{"compound": "α-cristobalite SiO2(101) with 4.9 single silanols per nm²", "system": "band of the Si-O stretch of OH bonded to Si (mixed with the motion of the slab's own bonds; bend of OH bonded to Si; the higher in wavenumber of 2 such; 6 modes per cell) at the reacting site after the step Hf-O-H* + HfCl4 → Hf-O-HfCl3* + HCl (earlier: HfCl4 binds at O-H and loses Cl as HCl, then H2O replaces the grafted group's Cl with OH, releasing HCl (three times)), 1.6 nm² cell", "method": "DFT-PBEsol", "remark": "not checked against measurements; the product may have lower forms; rough, from few k-points", "infrared intensity (per cell, summed over both in-plane directions) [km/mol]": 300}